[DFT (r2SCAN)] Sr2AgZn4Ga3 (P-4m2): Ag 4d orbital occupancy per atom = 9.8, EF-referenced center of mass of the occupied Ag 4d partial DOS = -5.17 eV, Zn 3d orbital occupancy per atom = 10, EF-referenced center of mass of the occupied Zn 3d partial DOS = -7.47 eV, Ga 4s orbital occupancy per atom = 1.6, EF-referenced center of mass of the occupied Ga 4s partial DOS = -6.24 eV
[r²SCAN+U+rVV10] Ni(NO3)2·6H2O (No. 2): N 2p orbital occupancy per atom = 1.8, occupied N 2p band center relative to the valence band maximum = -7.80 eV, H 1s orbital occupancy per atom = 0.4, occupied H 1s band center relative to the valence band maximum = -7.26 eV, Ni 3d orbital occupancy per atom = 8.2, occupied Ni 3d band center relative to the valence band maximum = -1.95 eV